Calculated properties

We ran PBEsol on CdZnS2 in P-4m2 (at 3 GPa) (remark: without LO-TO splitting) and found that its highest optical phonon frequency at Γ is 323 cm-1.
We ran PET-MAD-S 1.6+D3(BJ) (machine-learned potential) on WSTe in P6̄m2 (biaxially strained by -2.4% in the (0001) plane) (remark: without LO-TO splitting) and found that its highest optical phonon frequency at Γ is 423 cm-1.